First-principles data

Compound; Symmetry; Case; Method; Remark; Result; expt.
Hf₄CN₃; C2/m; initial space group C2/m, form 2; r²SCAN+rVV10; -; average DOS within approximately ±0.4 eV of the Fermi level 0.236 states/eV per atom; -
Mo3ReSe8; Pmm2; on the lattice of Mo3ReS8; rev-vdW-DF2; -; average DOS within approximately ±0.4 eV of the Fermi level 0.245 states/eV per atom; -
Fe₃Co₄PtPd₄; Pmm2; (010) biaxial strain, ε_∥ = -2.25%, ε_⊥ = 0; PBEsol; -; "average DOS within approximately ±0.4 eV of the Fermi level 0.835 states/eV per atom; spin polarization P close to the Fermi level -47.66 %; largest local magnetic moment (spin contribution) 2.912 μ_B; mean biaxial stress (tension positive) -12.09 GPa"; -
Re₂MoO₉; P4/mmm; (001) biaxial strain, ε_∥ = +2.4%, ε_⊥ = 0; PBE; doubtful; "average DOS within approximately ±0.4 eV of the Fermi level 0.188 states/eV per atom; E_strain 28.21 meV/atom"; -
Ta₃Nb₂VN₆; P-6; +1% axial strain in the [0001] direction; PBE; -; "average DOS within approximately ±0.4 eV of the Fermi level 0.175 states/eV per atom; E_strain 1.912 meV/atom; uniaxial stress σ (positive in tension) 5.508 GPa"; -
TiMoN2; P3m1; -; SCAN; -; average DOS within approximately ±0.4 eV of the Fermi level 0.383 states/eV per atom; -
TaSiC₂; P3m1; biaxial ε_∥ = +2%, (0001) plane; PBE; -; average DOS within approximately ±0.4 eV of the Fermi level 0.279 states/eV per atom; -
FeCoSi4; Fd-3m; -; PBE; -; "average DOS within approximately ±0.4 eV of the Fermi level 0.572 states/eV per atom; energy difference ΔE with respect to the R-3m ordered configuration 0.469 meV/atom"; -
GePb₇C₇Sn; P3m1; -; PBE; doubtful; average DOS within approximately ±0.4 eV of the Fermi level 0.219 states/eV per atom; -
Mo₆AgS₈; R-3; -; MS2; doubtful; average DOS within approximately ±0.4 eV of the Fermi level 0.515 states/eV per atom; -
Nb3MoS5Se3; Cm; -; GFN1-xTB (tight binding); doubtful: it relaxed to a cell whose proportions differ from the given one's by over 8%; average DOS within approximately ±0.4 eV of the Fermi level 0.670 states/eV per atom; -
MnP-type iron monophosphide; -; -; PBE; -; "average DOS within approximately ±0.4 eV of the Fermi level 0.439 states/eV per atom; largest local magnetic moment (spin contribution) 0.698 μ_B"; ordered moment = 0.41 μB (MnP type, for Fe, double helix)